DFT results

HSE06 on r2SCAN geometries gives an O atom (bonded to 1 In and 3 Zn; 2.95 Å from the defect) at interstitial H (charge -1; as H on metal; nearest metals Zn at 1.6 Å, In at 2.0 Å, In at 2.7 Å, Zn at 2.7 Å and Zn at 2.8 Å) in amorphous InZnO_x (In/Zn = 1/1) (remark: such values missed their lab check; a learned potential made the glass; usually not the lowest form at this charge; includes a lasting rearrangement of the glass) a ¹⁷O quadrupolar coupling constant C_Q of -1.65 MHz.
r²SCAN predicts that In2O3 (Ia-3) with Hf on 1.56% of the In sites (4.8×10²⁰ cm⁻³) (periodic array of neutral dopants, site beside 6 O, at the undoped r2SCAN lattice, site symmetry 2, no spin-orbit coupling) (remark: not checked against measurements; another form is close in energy, and other methods may prefer it) has an EV(doped) − EV(undoped) with the host cores aligned of -0.022 eV, a spectral weight retained by the valence band edge of 96 %, a Hf character of the VBM of 0.0 %, a ΔEC on doping (host-core aligned) of 0.014 eV, a Bloch spectral weight of the CB edge of 99 % and a hafnium character of the conduction band edge of 0.4 %.